Simulation summary

Crystal; Space group; Case; Functional; Remark; Result
Ti-Cr compound Ti₄Cr; I4/m, No. 87; -; AM05; doubtful: it includes the strain energy of another functional's geometry; energy of formation 0.03 eV/atom
Ba1 La1 N1 O1; R3m, No. 160; +1.5% biaxial strain parallel to (10-10); DFT-PBEsol; without LO-TO splitting; top optical phonon 443 cm-1
C1 Cr1 N2 Nb2; Immm, No. 71; -1.5% biaxial strain parallel to (010); DFT-PBEsol; doubtful; energy relative to the unstrained cell 9.536 meV/atom
Ti-Fe compound Ti₄Fe; I4/m, No. 87; -0.8% biaxial strain parallel to (001); DFT-r2SCAN; -; lowest optical phonon at the zone centre (negative if imaginary) 81.52 cm⁻¹
Lu₂InSn₃O₆ (lutetium indium tin oxide); C2/m, No. 12; -1% biaxial strain parallel to (010); DFT-r2SCAN; -; "longest distance from O to its first shell of neighbours 2.273 Å; strain normal to the (010) plane 0.854 %"
Li-Zr-Rh-Sn compound LiZrRhSn; F-43m, No. 216; -2.25% (001) biaxial strain, out-of-plane dimension fixed; DFT-r2SCAN; -; "energy relative to the unstrained cell 18.53 meV/atom; mean in-plane stress, positive in tension -7.794 GPa"
kesterite Cu2ZnSnSe4; I-4; -1% uniaxial strain along [001]; DFT-r2SCAN; -; "energy relative to the unstrained cell 0.325 meV/atom; uniaxial stress, positive in tension -0.449 GPa"
Nb-Li-Cu compound NbLiCu₄; F-43m, No. 216; lattice fixed to that of NbPdCu₄; DFT-PBEsol; -; "density of states within about 0.2 eV of the Fermi level 0.660 states/eV per atom; Drude plasma energy (mean over directions) 3.091 eV; resistivity times mean free path, ρλ (mean over directions) 14.80 10⁻¹⁶ Ω m²"